Simulation summary

With optB88-vdW//rev-vdW-DF2, we obtain for the reaction Ir(MeCp)(chd)* → Ir(cyclo[CH2CHCHCHCHCH])(MeCp)* + H* on Ir(211) precovered with 1.6 (MeCp) per nm² (1.82 nm² cell, chd: 1,3-cyclohexadiene) (remark: the same calculation in rev-vdW-DF2 missed its lab check on clean surfaces' barriers; an adsorbate's ring lies on the surface, and has nearly left its metal) an activation energy from the adsorbed reactant of 1.04 eV. Calculations on the reaction Ru(acac)2(CO)2* → Ru(CH3C(O)CHC(CH2)O)(acac)(CO)2* + H* on Ru(10-11) (acac: acetylacetonate) with optB88-vdW//rev-vdW-DF2 (remark: the same calculation in rev-vdW-DF2 missed its lab check; close to its periodic image, so may depend on the cell's size) yield an activation energy from the adsorbed reactant of 0.13 eV and an E<sub>TS</sub> relative to the gas-phase reactant of -4.16 eV. With rev-vdW-DF2, we obtain for the reaction Al(CH3)3* → Al(CH3)2* + CH3* on Rh(111) precovered with 1.9 acac per nm² (1.57 nm² cell, acac: acetylacetonate) (remark: this method missed its lab check on clean surfaces' barriers; an adsorbed state may be short-lived) an activation energy from the adsorbed reactant of 0.07 eV. With optB88-vdW//rev-vdW-DF2, we obtain for the reaction MoOCl4* → MoCl4* + O* on Mo(321) precovered with 7.2 CO per nm² (1.11 nm² cell) (remark: the same calculation in rev-vdW-DF2 missed its lab check on clean surfaces' barriers; the layer rearranges into a higher form than its reference, and a lower one may exist; it may split as it lands; the saddle has no imaginary mode on a rigid slab; further bonds break past the saddle) an activation energy from the adsorbed reactant of 0.18 eV.